Calculations on monoclinic SnRbBr<sub>2</sub>F (space group P2<sub>1</sub>/m) with r²SCAN+rVV10 yield a hole band mass in a direction inclined at 19° to [001] of 0.64 m_0, a hole effective mass along the b axis of 0.95 m_0 and a hole effective mass at 19° from the normal to the bc plane of 5.3 m_0.